DFT results

[r2SCAN+SOC] CsRhTe2 (space group R-3m): SOC-induced valence-band spin splitting = 0.00 meV, valence-band spin-splitting coefficient α = 0.00 eV Å, conduction-band spin splitting = 0.00 meV, k-linear conduction-band spin-splitting coefficient = 0.00 eV Å
[r²SCAN] V2W3Al (space group C2/m): N(E_F) = 0.69 per eV per atom
[r2SCAN+rVV10 shifted to the HSE06 gap] Cs3LaHo2Se6 (space group C2/m): static refractive index n(0) = 2.27, high-frequency dielectric constant ε_∞ = 5.14, index of refraction n for 589 nm light = 2.41, long-wavelength refractive-index anisotropy = 0.074, double refraction for 589 nm light = 0.102, Abbe number V_d = 11
[r²SCAN] LaInO3 (space group R-3c): effective mass of electrons = 0.52 m0
[r²SCAN] Sr3Rh2O9 (space group R-3c): effective mass of electrons = 10.00 m0
[r²SCAN] ZrRuSi (space group P-62m): unscreened plasma frequency = 4.06 eV, RMS Fermi velocity = 4.92 ×10⁵ m/s, interconnect figure of merit ρλ = 15.4 ×10⁻¹⁶ Ω m², minimum plasma frequency = 2.12 eV, largest principal value of ω_p = 6.36 eV, resistivity × MFP along the best axis = 6.75 ×10⁻¹⁶ Ω m²
[r²SCAN] EuGa3(BO3)4 (space group C2): effective electron mass in the a direction = 14 m0, m_e* along b = 22 m0, effective electron mass along c* = 47 m0
[r²SCAN] La2MgIr3P4 (space group P-4m2): mean atoms-in-molecules (AIM) charge on La = 1.59 e, mean atoms-in-molecules (AIM) charge on Mg = 1.63 e, mean atoms-in-molecules (AIM) charge on Ir = -0.77 e, mean atoms-in-molecules (AIM) charge on P = -0.62 e
[r²SCAN] ordered Sr0.75Ca0.25Al2 (space group R3m): mean atomic volume = 22.9 Å³/atom
[r2SCAN+SOC] CoRh6Ga5 (space group Immm): μ_orb of Co (spins ∥ c) = 0.105 Bohr magnetons, m_orb(Co) for M ∥ b = 0.099 Bohr magnetons
[r²SCAN] Mg5WRh6 (space group Immm): interband imaginary permittivity ε″ at 0.5 eV = 72, interband imaginary permittivity ε″ at 0.75 eV = 35, interband imaginary permittivity ε″ at 1 eV = 33, interband imaginary permittivity ε″ at 1.25 eV = 30, interband imaginary permittivity ε″ at 1.5 eV = 24, interband imaginary permittivity ε″ at 2 eV = 24
[r²SCAN] Y2Al3Si (space group Pmm2): average Bader volume of Y = 16.9 Å³, average Bader volume of Al = 16.6 Å³, average Bader volume of Si = 31.9 Å³
[r²SCAN] Sr2PtGe2 (space group C2/m): n(Pt 5d) per atom summed over filled states = 9.2, barycentre of the filled part of the Pt 5d band referenced to the Fermi energy = -3.21 eV, n(Ge 4s) per atom summed over filled states = 1.6, barycentre of the filled part of the Ge 4s band referenced to the Fermi energy = -8.29 eV, n(Ge 4p) per atom summed over filled states = 3.4, barycentre of the filled part of the Ge 4p band referenced to the Fermi energy = -2.22 eV
[r²SCAN] ErFe4Ge2 (space group Pnnm) (remark: metallic, and in good metals electrons carry most of the heat): Pugh ratio (K/G) = 1.87, longitudinal sound velocity = 4.98 km s⁻¹, shear sound velocity = 2.78 km s⁻¹, v_m = 3.10 km s⁻¹, Θ_D = 375 K, theoretical minimum κ_L = 0.97 W m-1 K-1
[r²SCAN] Sc2ZrSnC (space group P4/mmm): mean atoms-in-molecules (AIM) charge on Sc = 1.50 e, mean atoms-in-molecules (AIM) charge on Zr = 1.38 e, mean atoms-in-molecules (AIM) charge on Sn = -2.03 e, mean atoms-in-molecules (AIM) charge on C = -2.35 e
[r²SCAN] Sc2Zr2Ir3 (space group R-3m): absorption cross section per unit volume of a small sphere in water from 400 to 700 nm = 13 μm²/μm³, absorption cross section per unit volume of a small sphere in water from 700 to 1350 nm = 4.2 μm²/μm³